r2SCAN+SOC run on BaSi₂O₂N₂ (Pbcn, orthorhombic) finished: valence spin splitting = 0.00 meV, valence spin splitting coefficient α = 0.00 eV Å, conduction spin splitting = 0.00 meV, conduction spin splitting coefficient α = 0.00 eV Å
r2SCAN+SOC run on CsCuCl2 (R-3m) finished: valence spin splitting = 0.00 meV, valence spin splitting coefficient α = 0.00 eV Å, conduction spin splitting = 0.00 meV, conduction spin splitting coefficient α = 0.00 eV Å
r2SCAN+SOC run on ordered In₀.₇₅Ga₀.₂₅N (Cm, monoclinic) finished: valence spin splitting = 0.00 meV, valence spin splitting coefficient α = 0.06 eV Å, conduction spin splitting = 0.00 meV, conduction spin splitting coefficient α = 0.08 eV Å
r2SCAN+SOC run on BaGe₂Br₆ (C2/m, monoclinic) finished: valence spin splitting = 0.00 meV, valence spin splitting coefficient α = 0.00 eV Å, conduction spin splitting = 0.00 meV, conduction spin splitting coefficient α = 0.00 eV Å
r2SCAN+SOC run on Sn(SH)I (C2/m, monoclinic) finished: valence spin splitting = 0.00 meV, valence spin splitting coefficient α = 0.00 eV Å, conduction spin splitting = 0.00 meV, conduction spin splitting coefficient α = 0.00 eV Å
r2SCAN+SOC run on CsMgAlF₆ (cesium magnesium aluminum fluoride) (Imma, orthorhombic) finished: valence spin splitting = 0.00 meV, valence spin splitting coefficient α = 0.00 eV Å, conduction spin splitting = 0.00 meV, conduction spin splitting coefficient α = 0.00 eV Å
r2SCAN+SOC run on Cs2ScBr5 (I4mm) finished: valence spin splitting = 0.00 meV, valence spin splitting coefficient α = 0.07 eV Å, conduction spin splitting = 0.00 meV
r2SCAN+SOC run on BaIn4Se7 (Pmn21) finished: valence spin splitting = 7 meV, valence spin splitting coefficient α = 0.06 eV Å, conduction spin splitting = 0.00 meV, conduction spin splitting coefficient α = 0.07 eV Å
r2SCAN+SOC run on RbLaGe2Cl8 (P-1) finished: valence spin splitting = 0.00 meV, valence spin splitting coefficient α = 0.00 eV Å, conduction spin splitting = 0.00 meV, conduction spin splitting coefficient α = 0.00 eV Å
r2SCAN+SOC run on C₂₂H₂₂N₆O₄ (P1̄, triclinic) finished: valence spin splitting = 0.00 meV, valence spin splitting coefficient α = 0.00 eV Å, conduction spin splitting = 0.00 meV, conduction spin splitting coefficient α = 0.00 eV Å
r2SCAN+SOC run on C16H13NO2 (P-1) finished: valence spin splitting = 0.00 meV, valence spin splitting coefficient α = 0.00 eV Å, conduction spin splitting = 0.00 meV, conduction spin splitting coefficient α = 0.00 eV Å
r2SCAN+SOC run on RbSnSb (rubidium tin antimonide) (R3m, rhombohedral) finished: valence spin splitting = 70 meV, valence spin splitting coefficient α = 1.1 eV Å, conduction spin splitting = 0.00 meV, conduction spin splitting coefficient α = 0.43 eV Å
r2SCAN+SOC run on Mg₅GeBr₁₂ (C2/m, monoclinic) finished: valence spin splitting = 0.00 meV, valence spin splitting coefficient α = 0.00 eV Å, conduction spin splitting = 0.00 meV, conduction spin splitting coefficient α = 0.00 eV Å
r2SCAN+SOC run on K2GeSeS2 (P-1) finished: valence spin splitting = 0.00 meV, valence spin splitting coefficient α = 0.00 eV Å, conduction spin splitting = 0.00 meV, conduction spin splitting coefficient α = 0.00 eV Å
r2SCAN+SOC run on Na₂PaTaN₄ (sodium protactinium tantalum nitride) (P2/m, monoclinic) finished: valence spin splitting = 0.00 meV, valence spin splitting coefficient α = 0.00 eV Å, conduction spin splitting = 0.00 meV, conduction spin splitting coefficient α = 0.00 eV Å
r2SCAN+SOC run on layered perovskite KLaTiO₄ finished: valence spin splitting = 0.00 meV, valence spin splitting coefficient α = 0.00 eV Å, conduction spin splitting = 0.00 meV, conduction spin splitting coefficient α = 0.00 eV Å
r2SCAN+SOC run on Rh3SBr7 (P3m1) finished: valence spin splitting = 27 meV, conduction spin splitting = 33 meV
r2SCAN+SOC run on C₁₂H₁₂Br₂CdN₂O₂ (P1̄, triclinic) finished: valence spin splitting = 0.00 meV, valence spin splitting coefficient α = 0.00 eV Å, conduction spin splitting = 0.00 meV, conduction spin splitting coefficient α = 0.00 eV Å
r2SCAN+SOC run on Ca₃Ce₂TiAs₆ (calcium cerium titanium arsenide) (C2/m, monoclinic) finished: valence spin splitting = 0.00 meV, valence spin splitting coefficient α = 0.00 eV Å, conduction spin splitting = 0.00 meV, conduction spin splitting coefficient α = 0.00 eV Å
r2SCAN+SOC run on Ag₂Ge₃Br₈ (C2/m, monoclinic) finished: valence spin splitting = 0.00 meV, valence spin splitting coefficient α = 0.00 eV Å, conduction spin splitting = 0.00 meV, conduction spin splitting coefficient α = 0.00 eV Å
r2SCAN+SOC run on K2Ce2S5 (Cmce) finished: valence spin splitting = 0.00 meV, valence spin splitting coefficient α = 0.00 eV Å, conduction spin splitting = 0.00 meV, conduction spin splitting coefficient α = 0.00 eV Å
r2SCAN+SOC run on Rb2KZn2F7 (I4/mmm) finished: valence spin splitting = 0.00 meV, valence spin splitting coefficient α = 0.00 eV Å, conduction spin splitting = 0.00 meV, conduction spin splitting coefficient α = 0.00 eV Å
r2SCAN+SOC run on ThZr₂F₁₂ (thorium zirconium fluoride) (C2/m, monoclinic) finished: valence spin splitting = 0.00 meV, valence spin splitting coefficient α = 0.00 eV Å, conduction spin splitting = 0.00 meV, conduction spin splitting coefficient α = 0.00 eV Å
r2SCAN+SOC run on ZnInF₅ (zinc indium fluoride) (C2/c, monoclinic) finished: valence spin splitting = 0.00 meV, valence spin splitting coefficient α = 0.00 eV Å, conduction spin splitting = 0.00 meV, conduction spin splitting coefficient α = 0.00 eV Å